First-principles data

With r²SCAN+SOC, we obtain for electrons in InP5 [Pmc21] (remark: The undoped crystal's own electrons and holes change the coefficient by 10 μV/K or more up to 10¹⁸ per cm³ at 600 K and up to 10¹⁹ at 900 K, and the second set's often at heavier doping and lower temperature too. Those values hang on the gap, and on giving electrons and holes the same relaxation time. r2SCAN usually makes a gap too narrow. HSE06 gives these bands a gap of 0.90 eV) a highest power factor normalised by the relaxation time at 300 K with a Seebeck coefficient of magnitude no less than 100 microvolts per K of 5.5 ×10¹⁰ W/(m K² s).

Calculations on holes in CdInSbTe [R3m] with HSE06+SOC yield a (PF/τ)_max (300 K) of 4.1 ×10¹⁰ W/(m K² s), a (PF/τ)_max (600 K) of 13 ×10¹⁰ W/(m K² s) and a (PF/τ)_max (900 K) of 24 ×10¹⁰ W/(m K² s).

Calculations on positive charge carriers (holes) in orthorhombic Sr2CaAs2 [No. 72] with r²SCAN+SOC yield a (PF/τ)_max (300 K) of 9.5 ×10¹⁰ W/(m K² s), a (PF/τ)_max (600 K) of 25 ×10¹⁰ W/(m K² s) and a (PF/τ)_max (900 K) of 36 ×10¹⁰ W/(m K² s).

With HSE06+SOC, we obtain for mobile electrons in CaFe2O4-type CaGa2O4 a (PF/τ)_max (300 K) of 2.4 ×10¹⁰ W/(m K² s), a (PF/τ)_max (600 K) of 6.5 ×10¹⁰ W/(m K² s) and a (PF/τ)_max (900 K) of 12 ×10¹⁰ W/(m K² s).